We ran r2SCAN meta-GGA on ordered ZnGa1.5Al0.5 (#65) and found that its number of electrons in occupied 3d states per Zn atom is 10, its band center ε_3d − EF of occupied Zn states is -7.82 eV, its number of electrons in occupied 4s states per Ga atom is 1.2, its band center ε_4s − EF of occupied Ga states is -5.94 eV, its number of electrons in occupied 4p states per Ga atom is 2.2 and its band center ε_4p − EF of occupied Ga states is -4.52 eV.